Computed values

We ran RPA@PBEsol on FeNiAu$_{2}$ [P4mm] (remark: doubtful: it includes the strain energy of another functional's geometry) and found that its ΔE$_{f}$ is 0.0 eV per atom.
When KAuAl$_{2}$O$_{4}$ [P$\bar{6}$m2] (1 + 1 superlattice) is calculated with MACE-MPA-0 (machine-learned potential), the ΔE$_{f}$ is -2.1 eV per atom.
When HfZrNi$_{4}$Si$_{4}$ [Cmmm] (1 + 1 superlattice) is calculated with WC (remark: doubtful: it includes the strain energy of another functional's geometry), the ΔE$_{f}$ is -0.8 eV per atom.
When O1-lithium titanium disulfide is calculated with BLYP (remark: doubtful: it includes the strain energy of another functional's geometry), the ΔE$_{f}$ is -1.5 eV per atom.
We ran DFT (PBEsol) on rock-salt InN [Fm-3m] and found that its ΔE$_{f}$ is 0.2 eV per atom. Measurements on InN (wurtzite, P63mc) find a formation enthalpy of -21 kJ/mol (298 K).
When CaBiSbO$_{4}$ [Cm] (1 + 1 superlattice) is calculated with r2SCAN meta-GGA (remark: doubtful: it includes the strain energy of another functional's geometry), the ΔE$_{f}$ is -1.9 eV per atom.
When Li2Au2Ni [Pmmn] (2 + 2 superlattice) is calculated with DFT (PBEsol), the ΔE$_{f}$ is -0.2 eV per atom.
We ran DFT (PBEsol) on Sc$_{3}$BiSbTe [P2/m] (1 + 1 superlattice) and found that its ΔE$_{f}$ is -1.0 eV per atom.
When Sc4Mn4Si3Ge [Pm] is calculated with DFT (PBEsol), the ΔE$_{f}$ is -0.6 eV per atom.
When BaAgSb [P63/mmc] is calculated with HSE06 hybrid DFT, the ΔE$_{f}$ is -0.9 eV per atom.
When TiNbAl$_{2}$ [P4/mmm] (1 + 1 superlattice) is calculated with BEEF-vdW, the ΔE$_{f}$ is -0.4 eV per atom.
We ran r2SCAN meta-GGA on caesium manganese bromide (CsMnBr$_{3}$) [P6$_{3}$/mmc] (remark: not the ground state) and found that its ΔE$_{f}$ is -1.7 eV per atom.